r2SCAN + Boltzmann transport with a constant mean free path gives NbPdSi [Pnma] (r2SCAN structure, axes b < a < c) (remark: this method missed its lab check; the bands' parts of the mean Hall coefficient nearly cancel, so unequal scattering could change even its sign) an apparent charge-carrier density from the modulus of the mean Hall constant at 295 K of 2.15 ×10²² cm⁻³ and a μH/λ at 295 K (mean free path λ in nm) of 1.55 cm2/V·s. LAK + Boltzmann transport with a constant mean free path predicts that LaMg3 [Fm-3m] (r2SCAN structure) (remark: the same calculation in r2SCAN missed its lab check) has an apparent charge-carrier density from the modulus of the mean Hall constant at 295 K of 2.98 ×10²² cm⁻³ and a μH/λ at 295 K (mean free path λ in nm) of 1.17 cm2/V·s. PBEsol + Boltzmann transport with a constant mean free path gives tetragonal In3Rh [P42/mnm] (relaxed using the r2SCAN functional) (remark: the same calculation in r2SCAN missed its lab check) an apparent charge-carrier density from the modulus of the mean Hall constant at 295 K of 1.85 ×10²² cm⁻³ and a μH/λ at 295 K (mean free path λ in nm) of 0.819 cm2/V·s. r2SCAN + Boltzmann transport with a constant mean free path predicts that L12 Pd3Sc [Pm-3m] (relaxed using the r2SCAN functional) (remark: this method missed its lab check) has an apparent charge-carrier density from the modulus of the mean Hall constant at 295 K of 2.19 ×10²² cm⁻³ and a μH/λ at 295 K (mean free path λ in nm) of 2.39 cm2/V·s. PBEsol + Boltzmann transport with a constant mean free path gives ThCr2Si2-type As2LaPd2 (relaxed using the r2SCAN functional) (remark: the same calculation in r2SCAN missed its lab check) an apparent charge-carrier density from the modulus of the mean Hall constant at 295 K of 1.79 ×10²² cm⁻³ and a μH/λ at 295 K (mean free path λ in nm) of 1.93 cm2/V·s. HSE06 + Boltzmann transport with a constant mean free path gives hexagonal PRuTi [P-62m] (relaxed using the r2SCAN functional) (remark: the same calculation in r2SCAN missed its lab check; so anisotropic that a polycrystal's value can lie far from the mean) an apparent charge-carrier density from the modulus of the mean Hall constant at 295 K of 1.13 ×10²² cm⁻³ and a μH/λ at 295 K (mean free path λ in nm) of 2.71 cm2/V·s. LAK + Boltzmann transport with a constant mean free path predicts that C15 LaRh2 (relaxed using the r2SCAN functional) (remark: the same calculation in r2SCAN missed its lab check) has an apparent charge-carrier density from the modulus of the mean Hall constant at 295 K of 2.46 ×10²² cm⁻³ and a μH/λ at 295 K (mean free path λ in nm) of 1.44 cm2/V·s. PBEsol + Boltzmann transport with a constant mean free path gives orthorhombic Au2In2Sr [Pnma] (relaxed using the r2SCAN functional, b the shortest axis and c the longest) (remark: the same calculation in r2SCAN missed its lab check) an apparent charge-carrier density from the modulus of the mean Hall constant at 295 K of 4.28 ×10²² cm⁻³ and a μH/λ at 295 K (mean free path λ in nm) of 0.729 cm2/V·s. PBEsol + Boltzmann transport with a constant mean free path gives hexagonal Laves phase Al2Hf (relaxed using the r2SCAN functional) (remark: the same calculation in r2SCAN missed its lab check) an apparent charge-carrier density from the modulus of the mean Hall constant at 295 K of 1.03 ×10²² cm⁻³ and a μH/λ at 295 K (mean free path λ in nm) of 1.64 cm2/V·s. r2SCAN + Boltzmann transport with a constant mean free path predicts that hexagonal CGe3Mo5 [P63/mcm] (relaxed using the r2SCAN functional) (remark: this method missed its lab check; so anisotropic that a polycrystal's value can lie far from the mean) has an apparent charge-carrier density from the modulus of the mean Hall constant at 295 K of 3.94 ×10²² cm⁻³ and a μH/λ at 295 K (mean free path λ in nm) of 1.03 cm2/V·s. HSE06 + Boltzmann transport with a constant mean free path predicts that hexagonal LuNiPb [P-62m] (relaxed using the r2SCAN functional) (remark: the same calculation in r2SCAN missed its lab check; so anisotropic that a polycrystal's value can lie far from the mean) has an apparent charge-carrier density from the modulus of the mean Hall constant at 295 K of 0.515 ×10²² cm⁻³ and a μH/λ at 295 K (mean free path λ in nm) of 5.22 cm2/V·s. PBEsol + Boltzmann transport with a constant mean free path gives orthorhombic BC3Lu3 [Cmcm] (r2SCAN-relaxed structure, a < b < c) (remark: the same calculation in r2SCAN missed its lab check) an apparent charge-carrier density from the modulus of the mean Hall constant at 295 K of 2.46 ×10²² cm⁻³ and a μH/λ at 295 K (mean free path λ in nm) of 0.614 cm2/V·s. PBEsol + Boltzmann transport with a constant mean free path predicts that monoclinic Ca4Pd4Si3 [C2/c] (r2SCAN-optimized geometry with lattice parameters b < c < a) (remark: the same calculation in r2SCAN missed its lab check) has an apparent charge-carrier density from the modulus of the mean Hall constant at 295 K of 3.68 ×10²² cm⁻³ and a μH/λ at 295 K (mean free path λ in nm) of 0.585 cm2/V·s. r2SCAN with spin–orbit coupling + Boltzmann transport with a constant mean free path gives Ta3Sb [Pm-3n] (r2SCAN structure) (remark: the same calculation in r2SCAN missed its lab check) an apparent charge-carrier density from the modulus of the mean Hall constant at 295 K of 0.732 ×10²² cm⁻³ and a μH/λ at 295 K (mean free path λ in nm) of 1.76 cm2/V·s. r2SCAN + Boltzmann transport with a constant mean free path predicts that AuCu3-type ScIn3 [Pm-3m] (r2SCAN structure) (remark: this method missed its lab check) has an apparent charge-carrier density from the modulus of the mean Hall constant at 295 K of 3.81 ×10²² cm⁻³ and a μH/λ at 295 K (mean free path λ in nm) of 1.47 cm2/V·s. HSE06 + Boltzmann transport with a constant mean free path gives tetragonal Hf2Zn [I4/mmm] (relaxed using the r2SCAN functional) (remark: the same calculation in r2SCAN missed its lab check) an apparent charge-carrier density from the modulus of the mean Hall constant at 295 K of 2.81 ×10²² cm⁻³ and a μH/λ at 295 K (mean free path λ in nm) of 1.69 cm2/V·s.